DFT results

When a hole in MgO under strains of +0.7% and 0% is calculated with HSE with exact exchange tuned to Koopmans' condition for each design, the hopping barrier height is 0.0963 eV and the remaining energy (after removal of the hole) is 0.000 eV.